Computed values

rev-vdW-DF2 run on MoOBr adsorbed on Mo(321) (remark: this method missed its lab check on binding energies; some starts fell apart, so it may be short-lived) finished: ΔG of adsorption at 200 °C and a pressure of 10 Pa, harmonic adsorbate model = -5.61 eV, ΔG of adsorption at 300 °C and a pressure of 10 Pa, harmonic adsorbate model = -5.31 eV, ΔG of adsorption at 400 °C and a pressure of 10 Pa, harmonic adsorbate model = -5.02 eV